compound	symmetry	case	method	remark	result
Pd5 Pt3	R-3m, no. 166	substitutional Au on the Pd site (site 3 of 3), site fraction 1/20	MS0	doubtful: it includes the strain energy of another functional's geometry	ΔE_sub 0.08 eV
Cu2 Mg1 S1 Se3 Si1	Cm, no. 8	(010)-oriented surface, 11.9 Å thick film	r2SCAN meta-GGA	-	ionisation energy 5.62 eV
TiTaNbIr	F-43m	(110) surface, 8.9 Å film	MS-B86bl	-	theoretical bandgap energy 0.00 eV
MoO3-II	P21/m	Pt substituting for Mo, 12.5% Pt	rVV10	-	net spin magnetization integrated over the cell 2 μ_B; maximum spin magnetic moment on a single atom 0.856 μ_B
MnAg8Cu2	C2/m	-	r2SCAN meta-GGA	-	mean density of states in a window of roughly ±0.4 eV centred on E_F 0.292 states/eV per atom; spin polarization around the Fermi energy -9.30 %; maximum spin magnetic moment on a single atom 4.413 μ_B
Hf2 In1 N1 Ti1	P4/mmm, no. 123	neutral Ti vacancy, 30-atom supercell	HSE06 hybrid DFT	-	theoretical energy gap between occupied and unoccupied states 0.000 eV
In1 Zn1 Zr2	P4/mmm, no. 123	neutral native In interstitial, 32-atom supercell	r2SCAN+SOC	doubtful: a label or description may not fit the structure that was computed	mean density of states in a window of roughly ±0.4 eV centred on E_F 0.704 states/eV per atom
Ge4 Ni3 Pt1 Sr2	P-4m2, no. 115	-	rev-vdW-DF2	-	mean density of states in a window of roughly ±0.4 eV centred on E_F 0.580 states/eV per atom